Computed values

* Cl atom loss from gaseous AlCl(PH3) to form Al(PH3): CCSD(T)//ωB97X-D3(BJ) (remark: not checked against measurements) ΔE_diss(0 K) 4.98 eV
* ZrSiO4 (I4_1/amd, tetragonal), Si vacancy, charge -1, spin 1/2, about C1 symmetry, nucleus: O with 2 Zr at 1.95 to 1.96 Å, 2.52 Å from the atom with the most spin: HSE06 (remark: the state is in doubt) isotropic part of the ¹⁷O hyperfine tensor -15.3 MHz, anisotropic part b of the ¹⁷O hyperfine interaction (A∥ = a_iso + 2b) -4.73 MHz, ¹⁷O quadrupolar coupling constant C_Q 0.55 MHz, η_Q 0.75, site spin magnetisation (Voronoi-cell integration) 0.026 electrons, s-projected spin magnetization within the atom's PAW sphere 0.002 electrons
* displacement of 5 H2O from [Hg(H2O)6]²⁺(aq) by C5H7O2⁻(aq) to form [Hg(C5H7O2)(H2O)]⁺(aq), ligand, in any protonation state: acetylacetonate: DLPNO-CCSD(T)/CBS//B3LYP-D4 plus ωB97M-V/SMD solvation with no outer waters (remark: the same calculation in ωB97M-V/SMD missed its lab check; the method's mean absolute error on like measurements is 9.5 log units) log10 of the association constant at 25 °C 29.5
* CH3CHO* on Si-terminated IrSi(011) (setting with b < a < c): rev-vdW-DF2 (remark: this method missed its lab check on binding energies) harmonic Gibbs free energy of adsorption at 10 Pa and 200 °C -0.26 eV, harmonic Gibbs free energy of adsorption at 10 Pa and 300 °C 0.02 eV, harmonic Gibbs free energy of adsorption at 10 Pa and 400 °C 0.30 eV